Simulation summary

The etch step (*NH)(*O)2SiF + HF(g) + NH3(g) → (*O)2SiF2···*NH2 + NH3(g) (HF adding across the Si-N back bond, with NH3 as the proton's relay; NH in place of one of the site's O neighbours) on α-cristobalite SiO2(101) with 4.9 Q3 silanols per nm² (cell area 1.63 nm²) was studied in rev-vdW-DF2//r²SCAN+rVV10 (remark: r2SCAN+rVV10 missed its lab check on barriers; a higher saddle may lie on the way; the saddle covers only a later part of the step; the saddle covers only part of the step), where its reverse barrier from an intermediate equals 0.15 eV.